Simulation summary

r²SCAN-D4//ωB97X-D3(BJ) predicts that gaseous SnH2(NMe2) (name: (dimethylamido)dihydridotin) (remark: not checked against measurements) has an IP_vert of 7.21 eV, an adiabatic ionization energy (AIE) of 6.76 eV, a vertical electron affinity of 1.07 eV, an EA (adiabatic) of 1.76 eV and a vertical detachment energy of the anion of 2.45 eV.